- near-interface carbon interstitial in SiO2/4H-SiC(11-20), within the a-SiO2 film, 4.7 Å away from interface no. 1, (2 O, 1 Si)-coordinated at net charge +2, (1 O, 2 Si)-coordinated at net charge -2: HSE06 (remark: one site in one model; a metastable level; includes a wider rearrangement of the stack; the defect moves or rebonds away from this site; not converged with the cell's size; this method missed its lab check; includes rebonding) E_opt(+1 → +2) above EV of 4H-SiC 0.21 eV, Franck-Condon shift in the final state of the +1 → +2 charge transition 2.17 eV, ΔQ (+2/+1) 21.7 amu^½ Å